First-principles data

compound & case & method & remark & core-level Rh 3d5/2 binding energy (from the Fermi level, calibrated to one measured line) [eV] & core-level Rh 3d5/2 binding-energy shift (relative to the substrate's own line) [eV] & initial-state part of the Rh 3d5/2 shift (relative to the substrate's own line) [eV] & final-state (screening) part of the Rh 3d5/2 shift (relative to the substrate's own line) [eV] \\
\hline
pristine rhodium (111) substrate & surface Rh atom (bonded to 9 Rh, and to Si of the adsorbate; level with the adsorbate-free surface's top heavy atom; one of 2 alike) beside reacted SiMe3Cl (split into C2H6Si (on Rh), CH3 (on Rh) and Cl (on Rh)), coverage 1.01 per nm² & r²SCAN ΔSCF on r²SCAN+rVV10 geometries & its lab check passed, but had no case like this; other products may be lower & 306.77 & -0.45 & -0.49 & 0.04 \\